- calcium digermanide [P6/mmm, hexagonal], in the unit cell of EuGe$_{2}$: DFT-PBE DOS near E$_{F}$ (about ±0.2 eV) 0.386 states/eV per atom, Fermi-surface average of v$_{F}$ 7.794 10⁵ m/s
- B2 zirconium cobalt [Pm-3m, cubic]: DFT-PBEsol DOS near E$_{F}$ (about ±0.2 eV) 1.162 states/eV per atom, Fermi-surface average of v$_{F}$ 3.848 10⁵ m/s, spin polarization around the Fermi energy -10.95 %, maximum spin magnetic moment on a single atom 0.476 Bohr magnetons
- PdNi$_{3}$ [Cmmm, orthorhombic], uniaxial [001] strain of +1%: PW91 DOS near E$_{F}$ (about ±0.2 eV) 1.655 states/eV per atom, spin polarization around the Fermi energy -79.79 %, maximum spin magnetic moment on a single atom 0.769 Bohr magnetons
- Ni3Fe5 [Cmm2], at 12 GPa: DFT-PBEsol DOS near E$_{F}$ (about ±0.2 eV) 0.992 states/eV per atom, spin polarization around the Fermi energy 4.05 %, maximum spin magnetic moment on a single atom 2.356 Bohr magnetons
- GeSi$_{3}$C$_{3}$Sn [P3m1, trigonal], under 6 GPa pressure: WC DOS near E$_{F}$ (about ±0.2 eV) 0.230 states/eV per atom
- Cd$_{3}$SeTe$_{2}$ [P-3m1, trigonal], under 1.5 GPa pressure: DFT-PBEsol (remark: doubtful) DOS near E$_{F}$ (about ±0.2 eV) 0.345 states/eV per atom
- Sn$_{3}$Bi$_{2}$ [Pn-3m, cubic], in the unit cell of Cd$_{3}$Bi$_{2}$: DFT-PBE (remark: doubtful: the k-mesh, or the interpolation on it, may be too coarse) DOS near E$_{F}$ (about ±0.2 eV) 0.346 states/eV per atom
- SbB$_{3}$N$_{4}$ [Pmm2, orthorhombic], in the unit cell of AlB$_{3}$N$_{4}$: rev-vdW-DF2 DOS near E$_{F}$ (about ±0.2 eV) 0.352 states/eV per atom
- Pt2Ru2GeSi3 [Pm]: DFT-PBEsol (remark: doubtful) DOS near E$_{F}$ (about ±0.2 eV) 0.118 states/eV per atom
- silicon carbide [P6$_{3}$/mmc, hexagonal]: DFT-PBE DOS near E$_{F}$ (about ±0.2 eV) 0.110 states/eV per atom
- Ni3Al4 [C2/m], -1% uniaxial strain along [001]: DFT (LDA) DOS near E$_{F}$ (about ±0.2 eV) 0.482 states/eV per atom
- Cu$_{3}$In [P-3m1, trigonal], under 2 GPa pressure: WC (remark: doubtful) DOS near E$_{F}$ (about ±0.2 eV) 0.298 states/eV per atom
- TiSn$_{2}$Se$_{6}$ [R-3, rhombohedral], -1.5% isotropic strain within the (0001) plane: r2SCAN+SOC DOS near E$_{F}$ (about ±0.2 eV) 0.270 states/eV per atom
- BaHfAl$_{4}$ [F-43m, cubic], -1% isotropic strain within the (111) plane: DFT-PBE DOS near E$_{F}$ (about ±0.2 eV) 0.720 states/eV per atom, total energy per atom referenced to zero strain 1.528 meV/atom, mean in-plane stress (negative in compression) -1.116 GPa
- Sn3Si3C2 [P3m1]: WC DOS near E$_{F}$ (about ±0.2 eV) 0.352 states/eV per atom
- SnSi$_{3}$CGe$_{3}$ [Cm, monoclinic], -1.5% isotropic strain within the (010) plane: DFT-PBEsol DOS near E$_{F}$ (about ±0.2 eV) 0.177 states/eV per atom, total energy per atom referenced to zero strain 4.308 meV/atom, mean in-plane stress (negative in compression) -2.366 GPa